First-principles data

AgInHfTe₃ (space group Cmcm) by r2SCAN shifted to the HSE06 gap + spin-orbit coupling -> n (E ∥ a, λ = 589 nm) 4.04, refractive index along the b axis at 589 nm 4.44, refractive index along the c axis at 589 nm 4.48
FrAuSiS₃ (space group C2/m) by r2SCAN+rVV10 -> distance to the convex hull 0.0 meV atom⁻¹, volumetric mass density 5.27 g/cm3, spin-orbit-corrected formation energy per atom -0.901 eV atom⁻¹
K₃Ce₃GeS₈ (space group R3̄m) by r2SCAN+rVV10 -> magnetic moment at the Ce site 0.40 Bohr magnetons
CdIrBr₆ (space group C2/m) by r2SCAN+rVV10 shifted to the HSE06 gap -> long-wavelength limit of the optical refractive index n_∞ 2.50, optical dielectric constant 6.25, real refractive index (589 nm) 1.82, birefringence Δn at long wavelengths 0.475, 589 nm birefringence 0.499, E_onset (direct absorption, α = 1/μm) 1.11 eV